At the r²SCAN level, Mg3Cu4S5Se2 (R3m) shows a ΔEf of -0.72 eV/atom. At the SevenNet-0 (machine-learned potential) level, monoclinic MnPd2 (C2/m) (remark: not the ground state) shows a ΔEf of -0.20 eV/atom.